Calculated properties

- gaseous Hf(OH)2, name: dihydroxohafnium: binary-encounter-Bethe (BEB) theory on G0W0 levels//ωB97X-D3(BJ) (remark: not checked against measurements) electron-impact ionization rate coefficient (Maxwellian electrons, kT = 2 eV) 1.6e-15 m³/s, electron-impact ionization rate coefficient (Maxwellian electrons, kT = 3 eV) 7e-15 m³/s, electron-impact ionization rate coefficient (Maxwellian electrons, kT = 5 eV) 2.7e-14 m³/s, electron-impact ionization rate coefficient (Maxwellian electrons, kT = 10 eV) 9.4e-14 m³/s
- amorphous InGaZnO$_4$ surface with 6.9 OH groups per nm², band of the Ga-O stretch of OH bonded to Ga (the higher in wavenumber of 2 such; one mode per cell) at the reacting site before the step O-H* + WF6 → O-WF5* + HF, 1.2 nm² cell: DFT-PBEsol (remark: not checked against measurements; one small patch, and a learned potential made the glass) infrared intensity (per cell, field normal to the surface) 23 km/mol
- AlN(10-10), with one OH on each top Al and one H on each top N, reaction O-H* + TiCl4 → O-TiCl3* + HCl (first ligand exchange), 0.93 nm² cell: r²SCAN+rVV10 (remark: other bonds change too) highest occupied level of the slab (after the step, with any gaseous product gone, relative to vacuum) -7.72 eV, lowest unoccupied level of the slab (after the step, with any gaseous product gone, relative to vacuum) -4.42 eV, change in the cell's outward dipole (after the step, with any gaseous product gone, from the surface before the step) -0.57 e Å
- an O dangling bond (backed by one Ge) with added H near the interface of GeO2 on Ge(001), 5.0 Å into the amorphous GeO2 from interface 2: DFT-r2SCAN (remark: one site in one model; a lower structure may be missing; not checked against measurements) binding energy (positive if bound) relative to a free H atom (Fermi level at the VBM of Ge) 4.98 eV, binding energy (positive if bound) relative to a free H atom (Fermi level at mid-gap of Ge) 4.85 eV, binding energy (positive if bound) relative to a free H atom (Fermi level at the CBM of Ge) 4.71 eV
- (0001) surface of β-Si$_3$N$_4$ with 6.0 F/nm² and 6.0 NH/nm², surface F atom (bonded to Si, and to Hf of the adsorbate; level with the adsorbate-free surface's top heavy atom) beside intact adsorbed HfBr4, coverage 0.67 per nm²: r²SCAN ΔSCF on r²SCAN+rVV10 geometries (remark: its lab check passed, but had no case like this) core-level F 1s binding energy (from the vacuum level of the adsorbate-free surface, calibrated to one measured line) 692.33 eV
- a-InZnO (In:Zn = 2:1), O atom (bonded to 3 In and 1 Zn; 3.48 Å from the defect) at an O vacancy holding one H (charge +1; as H on metal; the missing O was bonded to 3 In; nearest metals In at 2.0 Å, In at 2.3 Å, In at 3.4 Å, In at 3.6 Å and In at 3.8 Å): DFT-r2SCAN (remark: such values missed their lab check; a learned potential made the glass) quadrupole coupling C_Q of ¹⁷O 2.17 MHz, field-gradient asymmetry η 0.89
- Se-for-N substitution at a threefold N bonded to two Ga and one Al, close to the interface between Si$_3$N$_4$ and the polar faces of Al$_{0.25}$Ga$_{0.75}$N, 1.1 Å into the Al0.25Ga0.75N from interface 2, the N face, (000-1), of Al0.25Ga0.75N against Si3N4: DFT-HSE06 (remark: one site in one model) net spin moment (charge state -1) 1 μB, length of the Se atom's shortest bond, to Ga (charge state -1) 2.364 Å, intrinsic atomic orbital (IAO) charge of the Se atom (charge state -1) -0.12 e, largest Hirshfeld spin of one atom, on Si (charge state -1) 0.52 μB
- hydroxylated monoclinic HfO2(001), with 7.6 bridging OH per nm², then modified (OH replaced by Cl: 5.7 per nm²), recoil ejection of HfCl from the surface, kick along the outward normal to the group HfCl as a whole with ligands that it shared with its neighbours, which has 4 Hf-O, 1 Hf-Cl and 1 Cl-Hf bonds to the surface and whose Hf lies 2.52 Å below the highest atom, 1.06 nm² cell at 0 K, one trajectory after a recoil of 13.77 eV, the departing fragment being the kicked atoms with any ligands that hung on them, less any that have broken away: r²SCAN molecular dynamics (remark: may be off, as the trajectory didn't conserve energy well) force pulling the departing fragment back (at 14.8 fs) 5.75 eV/Å, force pulling the departing fragment back (at 31.3 fs) 6.10 eV/Å, force pulling the departing fragment back (at 50.8 fs) 4.98 eV/Å, force pulling the departing fragment back (at 74.8 fs) 4.28 eV/Å, force pulling the departing fragment back (at 106.3 fs) 2.66 eV/Å, force pulling the departing fragment back (at 152.8 fs) 3.01 eV/Å
- H-free amorphous silicon oxycarbide with 9 at.% C (Si$_{42}$C$_{10}$O$_{64}$ model), reaction Si-O + CH3OH → Si-OCH3 + H-O of one molecule with one Si-O bond, mean over 3 typical bonds: PBE0-D3(BJ) on r²SCAN+rVV10 geometries (remark: the same calculation in r2SCAN+rVV10 missed its lab check on reaction energies; the glass is a bond-switching model) reaction energy (from the free gas and the empty glass, negative if favourable) 0.59 eV
- MgO (Fm-3m), Li on Mg's site next to a vacancy of O, charge +1, atom: O with 5 Mg at 2.03 to 2.13 Å and 1 Li at 2.15 Å, 2.1 Å from the defect: r²SCAN ΔSCF (remark: such values missed their lab check) core-level O 1s binding-energy shift (relative to the perfect crystal) 0.08 eV, initial-state part of the O 1s shift (relative to the perfect crystal) 0.18 eV, final-state (screening) part of the O 1s shift (relative to the perfect crystal) -0.10 eV
- a-Al$_2$O$_3$ on a-InGaZnO$_4$, Al atom (bonded to 4 O at 1.76 to 1.83 Å; 2.7 Å from the defect's centre; 1.7 Å into the amorphous Al2O3 from the interface) at an O vacancy with added N (charge +4; spin moment 1 μB; 0.4 Å into the amorphous Al2O3 from the interface) in a stack: PBEsol ΔSCF on HSE06 geometries (remark: atoms' shifts narrowly missed their lab check; one small model of the interface; the mean of any spin-split line; includes a wider rearrangement of the stack; an unsure alignment; atoms move off their sites; the passivant doesn't stay bonded at the defect; the frozen core made Al's shifts 12% off in test molecules) core-level Al 2p binding-energy shift (relative to the mean line inside the amorphous Al2O3 without the defect) 1.67 eV
- a-GaZnO (Ga:Zn = 5:1), Ga atom (bonded to 4 O; 2.78 Å from the defect) at an O vacancy (charge +2; the missing O was bonded to 3 Ga; nearest metals Ga at 1.9 Å, Ga at 2.8 Å, Ga at 2.9 Å, Ga at 3.1 Å and Ga at 3.6 Å): LAK on r²SCAN geometries (remark: such values missed their lab check; a learned potential made the glass; includes a lasting rearrangement of the glass) quadrupole coupling C_Q of ⁷¹Ga 26.3 MHz